Calculated properties

Ge(100)-(2×1), with one SH and one H on each dimer, and every SH on the same side of the row, recoil ejection of Ge(SH) from the surface, single trajectory, recoil energy 6.926 eV, whole Ge(SH) group kicked along the outward surface normal, 3 Ge–Ge bonds to the surface, group's Ge atom 2.38 Å below the topmost atom, 1.28 nm² cell, 0 K | r2SCAN molecular dynamics | Ge(SH) restoring force (t = 16.19 fs): 2.88 eV/Å | Ge(SH) restoring force (t = 31.59 fs): 3.49 eV/Å | Ge(SH) restoring force (t = 51.39 fs): 2.17 eV/Å | Ge(SH) restoring force (t = 73.39 fs): 1.44 eV/Å | Ge(SH) restoring force (t = 101.99 fs): 0.91 eV/Å | Ge(SH) restoring force (t = 134.12 fs): 0.87 eV/Å